Calculations on Ag$_{2}$PtZrO$_{5}$ in Pmn2$_{1}$ with r2SCAN yield a density of 7.99 g/cm³, an energy above competing phases of 73 meV/atom and a cohesive energy of 4.92 eV/atom.
Calculations on SrGeIrO$_{6}$ in P312 with r2SCAN yield a density of 6.16 g/cm³, an energy above competing phases of 4 meV/atom and a cohesive energy of 5.03 eV/atom.